DFT results

At the hybrid DFT (HSE06) level, a Ga vacancy near the SiO2/Al0.25Ga0.75N interface, polar faces (3.9 Å into the Al0.25Ga0.75N from interface 2, the N face, (000-1), of Al0.25Ga0.75N against SiO2, at a site bonded to 4 N) (remark: one site in one model; not converged with the cell's size; an unsure charge correction; this method missed its lab check) shows an Et − Ev (-2/-3), a-SiO2 of 3.14 eV and a thermodynamic transition level (-2/-3), energy below the conduction band minimum of amorphous SiO2 of 4.34 eV.
At the rev-vdW-DF2 level, the band of the symmetric Si-N stretch of NH bonded to two Si (mixed with the motion of the slab's own bonds; one mode per cell) at the reacting site after the step N-H* + SiCl4 → N-SiCl3* + HCl on (0001)-oriented β-Si3N4 with 6.0 NH2 and 6.0 NH surface species per nm² (1.5 nm² cell) (remark: the product may have lower forms) shows an avg. bond length (stretching bonds) of 1.737 angstrom.
At the DFT (r2SCAN) level, a Ga atom (bonded to 4 O; 3.27 Å from the defect) at an O vacancy holding one H (charge -1; as H on metal; the missing O was bonded to 1 In, 1 Ga and 2 Zn; nearest metals Ga at 1.9 Å, Zn at 2.1 Å, In at 2.4 Å, Zn at 2.6 Å and In at 3.3 Å) in amorphous In-Ga-Zn oxide (In:Ga:Zn = 1:1:4) (remark: not checked against measurements; a learned potential made the glass; it may ionize in a larger cell; metals trap two of the electrons, and in HSE06 such forms are almost never as stable as charge +1; without the cell's charged background, about 0.2 eV higher per unit of positive charge; with the core hole its sign may differ) shows a Ga 1s XPS binding energy shift (initial-state approximation) referenced to the mean of all Ga sites in the defect-free film of -0.29 eV and an initial-state Ga 1s core-level shift (CLS) from the same atom's binding energy in the pristine structure of 0.04 eV.
At the r2SCAN+rVV10 with HSE06 band edges level, substitutional Cu on the Mo site (CuMo) in 2H-molybdenum(IV) selenide (P63/mmc, #194) (remark: less sure for a partly filled d or f shell; this method missed its lab check) shows a (0/-) charge transition level above the VBM of 0.53 eV, a (0/-) charge transition level below the CBM of 0.86 eV, a (-/2-) charge transition level above the VBM of 1.05 eV and a (-/2-) charge transition level below the CBM of 0.34 eV.
According to ωB97M-V/SMD//B3LYP-D4, the Si(NH2)3-NH2 cluster (model of Si3N4) at the intermediate of aqueous Si-N bond cleavage by H3PO4 (6 further explicit waters, etchant at 1 mol/L, associative path; at this point: adduct) has a Si-N WBO (bond to leaving group) of 0.48, an IAO partial charge of the central Si of 1.74 e, an IAO charge on the leaving N of -0.77 e and a Wiberg bond index of the newly formed Si–O bond of 0.63.
According to hybrid DFT (HSE06), F on O's site next to a vacancy of O in ZrSiO4 (I41/amd) (charge -2, spin 1/2, about Cs symmetry, nucleus: O with 1 Si at 1.62 Å and 2 Zr at 2.13 to 2.26 Å, 3.88 Å from the atom with the most spin, mean of 2 alike) has a ¹⁷O Fermi contact term of -9.24 MHz, an electron–nuclear dipolar coupling constant T for ¹⁷O (A∥ = A_iso + 2T) of -1.33 MHz, a N↑ − N↓ in the atom's Voronoi cell of 0.020 electrons, an atomic s spin population ρs (PAW sphere) of 0.001 electrons and a l = 1 component of the spin population in the atom's PAW sphere of 0.005 electrons.
According to r2SCAN + Kubo-Greenwood on PBEsol geometries, a random distribution of aluminum vacancies in cubic trinickel aluminide (Pm-3m, #221) (12.0 per 100 lattice sites, or 48% of the Al sites, begun with parallel moments, atoms at rest, averaged over directions, two spin channels in parallel) (remark: spin mixing could raise it; any ferromagnetism of this host is weak, and may not be real; the lattice partly rebuilt itself on relaxing; a cell changed shape, which a film might not allow; this functional tends to overestimate metals' moments) has a residual resistivity ρ0 of 46.0 μΩ·cm and a specific residual resistivity of the defects ρ0/c of 3.8 μΩ cm per % of sites.
At the r2SCAN molecular dynamics level, one impact of a neutral 25 eV Xe atom on reconstructed amorphous SiO2 with F (incident along the normal, on a line that passes 0.56 Å from F 1.4 Å below the top and 0.92 Å from Si 2.3 Å below the top, slab at 0 K, depths below the host's highest atom, negative above it) (remark: the total energy wasn't well conserved; one trajectory, not a mean; a learned potential made the glass) shows a projectile's kinetic energy 85 fs into the simulation of 5.22 eV, a projectile's kinetic energy 191.8 fs into the simulation of 0.06 eV, a projectile's kinetic energy 317.8 fs into the simulation of 1.53 eV, a projectile's kinetic energy 473.8 fs into the simulation of 1.84 eV and a projectile's kinetic energy 590.8 fs into the simulation of 1.86 eV.